| compound | case | functional | remark | net atomic charge of that N from Bader analysis [e] |
|---|---|---|---|---|
| nitrogen substituting for oxygen in amorphous gallium zinc oxide with Ga:Zn = 2:1 | 0 charge state, N coordinated to three Ga atoms at 1.88, 1.90 and 1.92 Å | r2SCAN meta-GGA | a learned potential made the glass | -1.20 |